Compound; Symmetry; Case; Functional; Remark; Result
As3 Mg2 P1 Pb1 Si1; P1, no. 1; -; r²SCAN+rVV10; -; theoretical band gap 0.83 eV
TiNbVW; F-43m; -; r2SCAN; -; "dimensionless electron–phonon coupling λel-ph 1.258; mean free path le of conduction electrons at 300 K 1.612 nm"
Ag2 Ba1 S4 V1; I222, no. 23; -; BLYP; -; V/N 26.4 Å3/atom
SnSi4Ge2C; Cm; -1.5% biaxial strain in the (001) plane; PET-OMat-S (machine-learned potential); without LO-TO splitting; top zone-centre optical mode 705 1/cm
Ag1 Ni4; R-3m, no. 166; -; PET-OMat-S (machine-learned potential); -; "elastic modulus C44 53.50 GPa; Poisson's ratio (Voigt–Reuss–Hill average) 0.327; speed of sound (longitudinal, polycrystalline) 5.261 km s⁻¹; speed of sound (shear waves, polycrystal) 2.670 km s⁻¹; elastic-constant Debye temperature TD 386.8 K"
Ag1 Au1 Na2 Te2; P-6m2, no. 187; -; HSE06; -; V/N 27.0 Å3/atom
P1 Ru1 Sr1; P4/nmm, no. 129; -; MACE-MPA-0 (machine-learned potential); -; bulk elastic modulus 54 GPa
Ir1 Ni1 Sn1 Ti1; I-4m2, no. 119; lattice fixed to that of TiIrRhSn; r²SCAN+rVV10; -; largest local magnetic moment (spin contribution) 0.608 μB
P4 Ti1; C2/m, no. 12; -; r2SCAN; -; enthalpy of formation -0.46 eV atom⁻¹
Ca1 Pb2 S3 Sr1 Te1; Pm, no. 6; -; evGW0@r²SCAN; -; theoretical band gap 2.47 eV
V2InN; R-3m; -; PBEsol; -; V/N 12.9 Å3/atom
Ge1 Nb4 Se4 Si3; I-42m, no. 121; -; LDA; doubtful: it includes the strain energy of another functional's geometry; enthalpy of formation -0.68 eV atom⁻¹
Pb1 S1 Se1 Sn1; P2/m, no. 10; (010)-plane biaxial strain: +1.6%; SOGGA; -; V/N 26.1 Å3/atom
TaNbSi4; Cm; -; PBEsol; -; V/N 15.9 Å3/atom
Pt3 Rh1; P4/mmm, no. 123; -; PBEsol; -; enthalpy of formation -0.01 eV atom⁻¹
2H-tungsten telluride; P63/mmc, no. 194; (0001)-plane biaxial strain: +1.6%; HSE06; -; theoretical lowest direct bandgap 1.157 eV